At the r2SCAN level, Zr substituting for Ni at the Σ5 (310)[001] symmetric tilt grain boundary in CsCl-type NiAl (112-site bicrystal (narrowest width 5.7 Å, GBs 13 Å apart) with one Zr per 0.52 nm² of GB, stretched normal to the GB plane at 0 K with the lateral cell vectors frozen, strain defined with respect to the clean GB cell's length) shows a Ni–Ni distance across the most strained bond at 0% strain of 2.37 Å and a max. cavity radius r_max (to nearest nucleus, ε = 0%) of 2.1 Å.